We ran HSE06 hybrid DFT on orthorhombic Cs2MgHg2Te4 (I222) and found that its calculated min. direct gap is 2.00 eV and its calculated band-gap energy (incl. SOC) is 1.77 eV.
When monoclinic K3Bi3Ti4V2O18 (P2) is calculated with HSE06 hybrid DFT, the calculated min. direct gap is 3.41 eV.
When orthorhombic CuNbW2Te6 (Cmc2_1) is calculated with HSE06 hybrid DFT, the calculated min. direct gap is 0.68 eV.
When rhombohedral Ni5Ti3O12 (R3) is calculated with r2SCANh, the calculated min. direct gap is 1.83 eV, the mass per unit volume is 5.38 g cm⁻³ and the decomposition energy (negative if stable) is 33 meV atom⁻¹.
When tetragonal CaCu2O4 (I4_1/a) is calculated with r2SCANh, the calculated min. direct gap is 1.94 eV, the mass per unit volume is 5.06 g cm⁻³ and the decomposition energy (negative if stable) is -41 meV atom⁻¹.
We ran r2SCANh on Na2LiAgAu2Se3 (C2/m) and found that its calculated min. direct gap is 2.95 eV, its calculated band-gap energy (incl. SOC) is 2.68 eV, its mass per unit volume is 5.80 g cm⁻³ and its decomposition energy (negative if stable) is 51 meV atom⁻¹.
When rhombohedral SrTiO3 (R-3c) is calculated with HSEsol, the calculated min. direct gap is 3.43 eV, the mass per unit volume is 5.28 g cm⁻³ and the decomposition energy (negative if stable) is -49 meV atom⁻¹. In the lab, SrTiO3 (Pm-3m) shows a density of 5.11 g/cm³ (theoretical full density). In the lab, SrTiO3 (cubic perovskite, Pm-3m) shows a smallest direct gap of 3.75 eV (Γ-Γ).
We ran r2SCAN meta-GGA on tetragonal MgI2 (P4_2/mnm) and found that its calculated min. direct gap is 2.88 eV.
We ran HSE06 hybrid DFT on Ca5Ga6O14 (Cmc21) and found that its calculated min. direct gap is 4.91 eV and its calculated band-gap energy (incl. SOC) is 4.91 eV.
We ran r2SCAN+U on Sr4Cu2O7 (P21/c) and found that its calculated min. direct gap is 1.15 eV.
We ran HSE06 hybrid DFT on rhombohedral Co4Sn3Sb6S3 (R-3) and found that its calculated min. direct gap is 0.73 eV.
When MgGe2Si2Se2 (R-3m) is calculated with HSE06+D3, the calculated min. direct gap is 1.51 eV, the mass per unit volume is 4.25 g cm⁻³ and the decomposition energy (negative if stable) is 27 meV atom⁻¹.